the transition state for the gas-phase ligand-exchange reaction MoO2F2 + Zn(C2H5)2 → MoO2(C2H5)F + Zn(C2H5)F (S = 0 pathway) was studied in ωB97X-D3(BJ), where its Zn-F distance (forming bond) equals 4.06 Å and its Zn-F Mayer bond order (forming bond) equals 0.00.

Within ωB97X-D3(BJ), the product complex of the gas-phase ligand exchange TaF5 + Zn(C2H5)2 → Ta(C2H5)F4 + Zn(C2H5)F (singlet) is found to have a Zn-F distance (bond that the reaction forms) of 2.05 Å and a Zn-F Mayer bond order (bond that the reaction forms) of 0.28.